Simulation summary

Within LAK on r²SCAN geometries, an O atom (bonded to 1 In, 1 Ga and 1 Zn; 3.66 Å from the defect) at an O vacancy (charge 0; the missing O was bonded to 2 Ga and 1 Zn; nearest metals Ga at 1.3 Å, Zn at 1.9 Å, Ga at 2.5 Å, Ga at 3.1 Å and Zn at 3.4 Å) in amorphous InGaZnO<sub>4</sub> (remark: such values missed their lab check; a learned potential made the glass) is found to have a ¹⁷O quadrupole coupling constant (C_Q) of 4.75 MHz. Within transition-state theory on HSE06-D3(BJ)//r²SCAN+rVV10, (cyclopentadienyl)trimethoxohafnium adsorbed on a full inhibitor layer of (dimethylamino)trimethylsilane (bound by SiMe3(NMe2) + H* → SiC3H9* + C2H7N; 2.8 per nm²) on amorphous SiO2 with 4.1 OH per nm² (1.45 nm² cell, gas at 10 Pa) (remark: not checked against measurements; one patch of a glass that a learned potential made; the slab has a lower form; with estimated vibrations) is found to have a common logarithm of the fraction of sites occupied by the intact molecule at equilibrium at 250 °C, disregarding reactions of -7.9.